Computed values

According to HSE06, TaPd2P2 (P-3m1) has an electronic DOS in a window of about ±0.2 eV centered on the Fermi energy of 0.319 states/eV per atom, a GH of 49.74 GPa, a VRH-averaged elastic modulus E of 136.6 GPa, a stiffness matrix element C11 of 253.5 GPa, a stiffness matrix element C12 of 132.8 GPa and a stiffness matrix element C13 of 155.9 GPa.
According to r2SCAN+rVV10, VTa₂Si₂Ge (Cmmm, no. 65) has an electronic DOS in a window of about ±0.2 eV centered on the Fermi energy of 0.490 states/eV per atom.
According to MS-B86bl, beta-GaS has a computed Eg (direct) of 2.152 eV. As measured, GaS (P63/mmc) has a smallest direct gap of 2.8 eV (298 K, approximate one-photon absorption edge).
At the PBEsol level, CaBa₂F₆ (Immm, no. 71) shows a Debye temperature ΘD from the average sound velocity of 299.0 K.
According to r2SCAN+rVV10, AgCr2BiCl8 (I422) (remark: not the ground state) has a net magnetization of 0.67 μ_B/atom.
According to r2SCAN, TeAsF (P3m1) (remark: doubtful: it includes the strain energy of another functional's geometry) has a heat of formation of -0.84 eV atom⁻¹.
At the r2SCAN level, Zr₃C₂ (R-3m, no. 166) (constrained to the Ta₃C₂ lattice) shows a ρλ along the c-axis of 19.41 10⁻¹⁶ Ω m².
At the MACE-MPA-0 (machine-learned potential) level, PtCu2 (Fm-3m) (on the lattice of PtAl2) (remark: without LO-TO splitting) shows a highest optical phonon frequency at Γ of 156 cm^-1.
According to HSE06, SrNiSiN (P4/nmm) (remark: doubtful: it includes the strain energy of another functional's geometry) has a heat of formation of -0.79 eV atom⁻¹.
According to PBEsol, InSc₂YN₄ (I4/mmm, no. 139) (remark: doubtful: two programs disagree under PBEsol) has a directional harmonic mean hole mass ⟨1/mh*⟩⁻¹ of 0.430 m0.
At the r2SCAN level, HgCd2ZnTe4 (I-4) shows a lowest ω_opt(Γ) (< 0 if imaginary) of 30.70 cm^-1, a lattice thermal conductivity (κxx + κyy + κzz)/3 at 300 K of 1.748 W/(m·K), a κ_lat ⊥ c at 300 K of 1.863 W/(m·K), a phonon thermal conductivity along the c-axis at 300 K of 1.518 W/(m·K) and an isotopically pure lattice thermal conductivity κ_pure at 300 K, averaged over x, y and z of 1.756 W/(m·K).
According to r2SCAN, TaNbAsP (Pc) (+1.5% biaxial strain in the (010) plane) (remark: without LO-TO splitting) has a highest optical phonon frequency at Γ of 361 cm^-1.
According to PET-OMat-S (machine-learned potential), Ag2HgGeTe4 (I-42m) has a heat of formation of -0.12 eV atom⁻¹.
According to PBEsol, PtTi₂N (R-3m, no. 166) (constrained to the Ti₂RhN lattice) has an electronic DOS in a window of about ±0.2 eV centered on the Fermi energy of 0.551 states/eV per atom, a mean magnitude of the group velocity on the Fermi surface of 3.507 10⁵ m/s, a direction-averaged Drude plasma frequency of 4.272 eV, an ωp (basal plane) of 4.996 eV, a direction-averaged ρλ of 11.56 10⁻¹⁶ Ω m² and a basal-plane resistivity scaling figure of merit (ρ0λ) of 8.520 10⁻¹⁶ Ω m².
According to HSE06, AlMn (Pm-3m, no. 221) has a net magnetization of 1.84 μ_B/atom.
At the HSE06 level, TaRu₂ZrN₄ (P2/m, no. 10) shows a computed energy gap of 0.00 eV.